DFT (PBEsol) gives Nb2C (R-3m, #166) (remark: without LO-TO splitting) a maximum zone-center phonon frequency (no LO-TO splitting) of 659 cm⁻¹. DFT-LDA predicts that Mg2AsI (R3m, #160) ((0001)-plane biaxial strain: +1.5%) (remark: without LO-TO splitting) has a maximum zone-center phonon frequency (no LO-TO splitting) of 345 cm⁻¹. DFT (PBEsol) predicts that CaH2 (Fm-3m, #225) (remark: without LO-TO splitting) has a maximum zone-center phonon frequency (no LO-TO splitting) of 938 cm⁻¹. DFT (PBEsol) predicts that SnZnSe2 (R-3m) (remark: without LO-TO splitting) has a maximum zone-center phonon frequency (no LO-TO splitting) of 155 cm⁻¹. PET-OMat-S (machine-learned potential) gives GeBi2SeTe3 (Imm2, #44) (remark: without LO-TO splitting) a maximum zone-center phonon frequency (no LO-TO splitting) of 172 cm⁻¹. PET-OMat-S (machine-learned potential) predicts that NbOTe (Cmmm, #65) (remark: without LO-TO splitting) has a maximum zone-center phonon frequency (no LO-TO splitting) of 480 cm⁻¹. DFT (PBEsol) predicts that PdPtI4 (Pc, #7) (remark: without LO-TO splitting) has a maximum zone-center phonon frequency (no LO-TO splitting) of 220 cm⁻¹. r2SCAN meta-GGA predicts that LiTlIn2C2 (P-6m2, #187) (remark: without LO-TO splitting) has a maximum zone-center phonon frequency (no LO-TO splitting) of 1410 cm⁻¹.